DFT results

Within r2SCAN, HfZn8 (I4/mmm, No. 139) is found to have a Drude plasma energy ħΩ_p of 5.49 eV, an RMS Fermi velocity of 7.75 ×10⁵ m/s, a ρ_0λ product of 13.7 ×10⁻¹⁶ Ω m², an ω_p,min of 5.28 eV, a largest principal plasma frequency of 5.89 eV and a resistivity–mean free path product along the best axis of 12.9 ×10⁻¹⁶ Ω m².

Within r2SCAN, Al3BaMg6 (P2_1/c, No. 14) is found to have a Drude plasma energy ħΩ_p of 3.21 eV, an RMS Fermi velocity of 4.59 ×10⁵ m/s, a ρ_0λ product of 23.8 ×10⁻¹⁶ Ω m², an ω_p,min of 2.98 eV, a largest principal plasma frequency of 3.47 eV and a resistivity–mean free path product along the best axis of 21.4 ×10⁻¹⁶ Ω m².

AgAuBi2Ca2 (Pm, No. 6) was studied in r2SCAN+rVV10, where its Drude plasma energy ħΩ_p equals 0.74 eV, its RMS Fermi velocity equals 3.74 ×10⁵ m/s, its ρ_0λ product equals 360 ×10⁻¹⁶ Ω m², its ω_p,min equals 0.68 eV, its largest principal plasma frequency equals 0.77 eV and its resistivity–mean free path product along the best axis equals 335 ×10⁻¹⁶ Ω m².

Within r2SCAN, Sc3Mg3In2 (Pmmm) is found to have a Drude plasma energy ħΩ_p of 3.64 eV, an RMS Fermi velocity of 4.22 ×10⁵ m/s, a ρ_0λ product of 17.3 ×10⁻¹⁶ Ω m², an ω_p,min of 3.32 eV, a largest principal plasma frequency of 3.91 eV and a resistivity–mean free path product along the best axis of 14.4 ×10⁻¹⁶ Ω m².

GaPtRh4Zn2 (P4/mmm, No. 123) was studied in r2SCAN, where its Drude plasma energy ħΩ_p equals 4.34 eV, its RMS Fermi velocity equals 3.34 ×10⁵ m/s, its ρ_0λ product equals 9.72 ×10⁻¹⁶ Ω m², its ω_p,min equals 4.17 eV, its largest principal plasma frequency equals 4.42 eV and its resistivity–mean free path product along the best axis equals 9.45 ×10⁻¹⁶ Ω m².

La4Mg3Rh2 (P2/m, No. 10) was studied in r2SCAN, where its Drude plasma energy ħΩ_p equals 2.60 eV, its RMS Fermi velocity equals 3.39 ×10⁵ m/s, its ρ_0λ product equals 26.1 ×10⁻¹⁶ Ω m², its ω_p,min equals 1.87 eV, its largest principal plasma frequency equals 3.25 eV and its resistivity–mean free path product along the best axis equals 17.0 ×10⁻¹⁶ Ω m².

Within r2SCAN, Ga3Ge2RuScY2 (Amm2, No. 38) is found to have a Drude plasma energy ħΩ_p of 1.97 eV, an RMS Fermi velocity of 3.31 ×10⁵ m/s, a ρ_0λ product of 44.4 ×10⁻¹⁶ Ω m², an ω_p,min of 1.66 eV, a largest principal plasma frequency of 2.36 eV and a resistivity–mean free path product along the best axis of 31.9 ×10⁻¹⁶ Ω m².

Within r2SCAN, AsInN2Ti4 (P-6m2, No. 187) is found to have a Drude plasma energy ħΩ_p of 2.82 eV, an RMS Fermi velocity of 2.98 ×10⁵ m/s, a ρ_0λ product of 21.5 ×10⁻¹⁶ Ω m², an ω_p,min of 2.76 eV, a largest principal plasma frequency of 2.84 eV and a resistivity–mean free path product along the best axis of 19.9 ×10⁻¹⁶ Ω m².

Within r2SCAN, Rh2Ru (I4/mmm, No. 139) is found to have a Drude plasma energy ħΩ_p of 8.47 eV, an RMS Fermi velocity of 6.39 ×10⁵ m/s, a ρ_0λ product of 4.62 ×10⁻¹⁶ Ω m², an ω_p,min of 7.13 eV, a largest principal plasma frequency of 9.06 eV and a resistivity–mean free path product along the best axis of 3.97 ×10⁻¹⁶ Ω m².

Within r2SCAN, Al6Au12Sr (R-3m, No. 166) is found to have a Drude plasma energy ħΩ_p of 5.11 eV, an RMS Fermi velocity of 8.41 ×10⁵ m/s, a ρ_0λ product of 16.7 ×10⁻¹⁶ Ω m², an ω_p,min of 4.81 eV, a largest principal plasma frequency of 5.65 eV and a resistivity–mean free path product along the best axis of 14.0 ×10⁻¹⁶ Ω m².

Within r2SCAN, Ag3Au3In (P63/m) is found to have a Drude plasma energy ħΩ_p of 6.39 eV, an RMS Fermi velocity of 10.6 ×10⁵ m/s, a ρ_0λ product of 13.4 ×10⁻¹⁶ Ω m², an ω_p,min of 5.71 eV, a largest principal plasma frequency of 7.57 eV and a resistivity–mean free path product along the best axis of 9.85 ×10⁻¹⁶ Ω m².

Within r2SCAN, Cu2IrNi6 (C2/m, No. 12) is found to have a Drude plasma energy ħΩ_p of 4.45 eV, an RMS Fermi velocity of 2.81 ×10⁵ m/s, a ρ_0λ product of 8.85 ×10⁻¹⁶ Ω m², an ω_p,min of 3.63 eV, a largest principal plasma frequency of 5.51 eV and a resistivity–mean free path product along the best axis of 5.96 ×10⁻¹⁶ Ω m².

V2Mo2Al3 (R-3m) was studied in r2SCAN, where its Drude plasma energy ħΩ_p equals 3.26 eV, its RMS Fermi velocity equals 2.55 ×10⁵ m/s, its ρ_0λ product equals 13.5 ×10⁻¹⁶ Ω m², its ω_p,min equals 2.65 eV, its largest principal plasma frequency equals 3.53 eV and its resistivity–mean free path product along the best axis equals 11.3 ×10⁻¹⁶ Ω m².

Within r2SCAN, Ir2NiSi2Y (Imma, No. 74) is found to have a Drude plasma energy ħΩ_p of 2.84 eV, an RMS Fermi velocity of 3.83 ×10⁵ m/s, a ρ_0λ product of 26.4 ×10⁻¹⁶ Ω m², an ω_p,min of 2.61 eV, a largest principal plasma frequency of 3.03 eV and a resistivity–mean free path product along the best axis of 22.1 ×10⁻¹⁶ Ω m².

AsSi3Te4Y8 (R-3m, No. 166) was studied in r2SCAN+rVV10, where its Drude plasma energy ħΩ_p equals 2.75 eV, its RMS Fermi velocity equals 6.74 ×10⁵ m/s, its ρ_0λ product equals 44.5 ×10⁻¹⁶ Ω m², its ω_p,min equals 2.52 eV, its largest principal plasma frequency equals 2.85 eV and its resistivity–mean free path product along the best axis equals 41.8 ×10⁻¹⁶ Ω m².

Within r2SCAN, Ag3SnY2 (Fmmm, No. 69) is found to have a Drude plasma energy ħΩ_p of 3.18 eV, an RMS Fermi velocity of 3.96 ×10⁵ m/s, a ρ_0λ product of 21.3 ×10⁻¹⁶ Ω m², an ω_p,min of 3.09 eV, a largest principal plasma frequency of 3.26 eV and a resistivity–mean free path product along the best axis of 18.7 ×10⁻¹⁶ Ω m².